monoclinic ZrO2 in P21/c, monoclinic, beryllium substituting for zirconium (Be_Zr); r2SCAN with HSE06 band edges (remark: the host's gap may be too narrow; the carriers probably lie mostly on the host's atoms); ε(+/2+) − Ev 1.00 eV
2H-AlN, complex formed by calcium substituting for aluminum and germanium substituting for aluminum (Ca_Al–Ge_Al), in its lowest form at each charge; HSE06 (remark: not checked against measurements); ε(0/+) − Ev 0.68 eV; shift per unit pressure of the (+1/0) defect level measured from the valence band edge, ET − EV 1 meV/GPa; pressure coefficient of the depth of the (+1/0) charge transition level below the conduction band edge 42 meV/GPa
C in Fd-3m, interstitial N, net spin 1 μB at charge 0 and 0 μB at charge -1; r2SCAN (remark: this method missed its lab check); ε(−/0) − Ev 3.50 eV; Ec − ε(−/0) 0.86 eV
c-In2O3, complex formed by tin substituting for indium and an indium-site vacancy (Sn_In–V_In), on the In site with 6 O neighbours at a mean 2.18 Å and the In site with 6 O neighbours at a mean 2.19 Å, net spin 2 μB at charge +2 and 1 μB at charge +1; r2SCAN (remark: one charge would lose its carrier to a band; this method missed its lab check); ε(+/2+) − Ev -0.05 eV; Ec − ε(+/2+) 1.72 eV
free-standing 2H-MoTe2 monolayer with Bi at the Mo site; dielectric-dependent range-separated hybrid r2SCAN (remark: the defect holds the carrier little better than the perfect sheet does; a charge is only barely stable; such values missed their lab check); ε(2−/−) − Ev 1.70 eV; Ec − ε(2−/−) 0.21 eV; CTL (-1/-2) w.r.t. vacuum -3.70 eV
α-Al2O3, complex formed by lanthanum substituting for aluminum and silicon substituting for aluminum (La_Al–Si_Al), in its lowest form at each charge; r2SCAN (remark: its two charges lie on unlike sites or axes; not checked against measurements); ε(−/+) − Ev 6.14 eV; shift per unit pressure of the (+1/-1) defect level measured from the valence band edge, ET − EV 41 meV/GPa; pressure coefficient of the depth of the (+1/-1) charge transition level below the conduction band edge 8 meV/GPa
Al7BN8 in Cm, monoclinic, silicon substituting for nitrogen (Si_N), an ordered alloy, on the 2a site with 1 B + 3 Al neighbours at a mean 1.83 Å; G0W0@r2SCAN + r2SCAN relaxation energies (remark: an unsure finite-size correction; the host's gap may be too narrow; not converged with the cell's size; not checked against measurements); ε(4+/5+) − Ev 2.29 eV; ε(3+/4+) − Ev 2.37 eV
β-Si3N4, complex formed by germanium substituting for silicon and germanium substituting for silicon (Ge_Si–Ge_Si), net spin 1 μB at charge -1 and 0 μB at charge -2, in a metastable form at charge -1; DD-r2SCAN (remark: it has rearranged away from the named sites; one charge is never the lowest (negative U)); ε(2−/−) − Ev 3.87 eV; Ec − ε(2−/−) 3.08 eV
interstitially incorporated Zr in amorphous Si3N4, mean over cells' lowest sites; PBEsol on r2SCAN geometries (remark: not checked against measurements; a learned potential made the glass; the guest binds to a flaw of the glass in some cells; this method may prefer other sites); ε(2+/4+) − Ev 0.33 eV
4H-SiC, complex formed by arsenic substituting for silicon and scandium substituting for silicon (As_Si–Sc_Si), on the hexagonal site of Si and the quasi-cubic site of Si, net spin 1 μB at charge +1 and 0 μB at charge 0; DD-r2SCAN; ε(0/+) − Ev 0.37 eV; Ec − ε(0/+) 3.13 eV
ferroelectric LiNbO3 in R3c, Re on Li's site; r2SCAN with HSE06 band edges (remark: spin-orbit coupling matters here, and is left out; less sure for a partly filled d or f shell; an unsure finite-size correction; the host's gap is unsure); ε(5+/6+) − Ev 2.04 eV; Ec − ε(5+/6+) 2.99 eV
m-HfO2, complex formed by barium substituting for hafnium and fluorine substituting for oxygen (Ba_Hf–F_O), on the O site with 3 Hf neighbours at a mean 2.08 Å, net spin 1 μB at charge 0 and 0 μB at charge -1; DD-r2SCAN (remark: one charge is never the lowest (negative U)); ε(−/0) − Ev 1.83 eV; Ec − ε(−/0) 4.75 eV
interstitial Rh atom in a-SiOₓ (x = 1.75), mean over cells' lowest sites; r2SCAN+rVV10 on r2SCAN geometries (remark: not checked against measurements; the glass is a bond-switching model; charge or spin leaves the guest in some cells; an electronic state is unsure; inside a band); ε(2+/3+) − Ev -1.12 eV
Si_Ga in free-standing monolayer GaTe; rev-vdW-DF2 (remark: such values missed their lab check); ε(0/+) − Ev 1.04 eV; Ec − ε(0/+) 0.41 eV; CTL (+1/0) w.r.t. vacuum -4.46 eV; ε(−/0) − Ev 1.60 eV; Ec − ε(−/0) -0.15 eV; CTL (0/-1) w.r.t. vacuum -3.90 eV
diamond-cubic Ge in Fd-3m, In on Ge's site next to a vacancy of Ge, in its lowest form at each charge; DD-r2SCAN (remark: the spin is unsure); ε(2−/−) − Ev 0.39 eV; shift per unit pressure of the (-1/-2) defect level measured from the valence band edge, ET − EV 10 meV/GPa; pressure coefficient of the depth of the (-1/-2) charge transition level below the conduction band edge 39 meV/GPa
HfSiO4 in I41/amd, tetragonal, palladium substituting for silicon (Pd_Si); G0W0@r2SCAN + r2SCAN relaxation energies (remark: less sure for a partly filled d or f shell; the host's gap may be too narrow; not converged with the cell's size; not checked against measurements); ε(0/+) − Ev 1.73 eV; ε(−/0) − Ev 2.78 eV; ε(2−/−) − Ev 4.22 eV; ε(3−/2−) − Ev 5.47 eV
HfZrO4 in P-1, Gd on Hf's site, an ordered alloy; r2SCAN with HSE06 band edges (remark: the host's gap may be too narrow; the carriers probably lie mostly on the host's atoms; this method missed its lab check; 4f levels left out); ε(−/+) − Ev 0.70 eV; Ec − ε(−/+) 4.67 eV
SnZn2O4 in P4122, tetragonal, interstitial silver (Ag_i); HSE06 (remark: a lower state may be missing; less sure for a partly filled d or f shell; a charge may not be stable; the host's gap may be too narrow; the guest may have taken a host atom's site; this method missed its lab check); ε(2+/3+) − Ev 0.70 eV; Ec − ε(2+/3+) 2.61 eV
monolayer 1T-ZrSe2 (free-standing) containing CH_Se; rev-vdW-DF2 (remark: depends on the cell's size; one charge is never the lowest in HSE06 (negative U); such values missed their lab check); ε(0/+) − Ev -0.52 eV; Ec − ε(0/+) 0.98 eV; CTL (+1/0) w.r.t. vacuum -6.28 eV
stibnite Sb2S3 in Pnma, interstitial Ag; HSE06 (remark: a lower state may be missing; less sure for a partly filled d or f shell; this method missed its lab check); ε(+/3+) − Ev 0.35 eV; Ec − ε(+/3+) 1.48 eV; ε(−/+) − Ev 1.40 eV; Ec − ε(−/+) 0.44 eV
α-quartz SiO2 in P3221, trigonal, silver substituting for silicon (Ag_Si), net spin 1 μB at charge -2 and 0 μB at charge -3, in a metastable form at charge -3; HISS (remark: an unsure charge correction; this method missed its lab check); ε(3−/2−) − Ev 7.04 eV; Ec − ε(3−/2−) 1.94 eV
cubic La2O3, indium substituting for lanthanum (In_La), on the 8a site with 6 O neighbours at a mean 2.45 Å; G0W0@r2SCAN + r2SCAN relaxation energies (remark: r2SCAN misplaces the host's 4f levels; the host's gap may be too narrow; not converged with the cell's size; not checked against measurements); ε(2−/0) − Ev 4.08 eV
magnesium aluminium oxide spinel in Fd-3m, No. 227, Bi substituting for Al; HSE06 (remark: spin-orbit coupling matters here, and is left out; a charge may not be stable; the host's gap may be too narrow); ε(+/2+) − Ev 2.48 eV; Ec − ε(+/2+) 4.70 eV; ε(0/+) − Ev 2.65 eV; Ec − ε(0/+) 4.53 eV
hexagonal GaN, complex formed by oxygen substituting for nitrogen and interstitial hydrogen (O_N–H_i), net spin 1 μB at charge +1 and 0 μB at charge 0, in a metastable form at charge +1; r2SCAN (remark: one charge is never the lowest (negative U); the pair isn't bound at some charges; this method missed its lab check); ε(0/+) − Ev 0.62 eV; Ec − ε(0/+) 1.74 eV